Computed values

[r2SCAN+rVV10] WSnS3Te (space group P21/m): ⟨d_NN⟩ (Sn site, 6-fold coordination) = 2.819 Å
[DFT-r2SCAN] HfSnO4 (space group P2/c): ⟨d_NN⟩ (Sn site, 6-fold coordination) = 2.076 Å
[DFT-PBEsol] SnLa₂CaO₆ (space group P2₁/c, No. 14): ⟨d_NN⟩ (Sn site, 6-fold coordination) = 2.084 Å
[DFT-r2SCAN] ordered SnSe₀.₈₇₅Te₀.₁₂₅ (space group C2/m, No. 12): ⟨d_NN⟩ (Sn site, 6-fold coordination) = 3.033 Å
[rev-vdW-DF2] SnTaSe₄ (space group P2/m, No. 10): ⟨d_NN⟩ (Sn site, 6-fold coordination) = 2.787 Å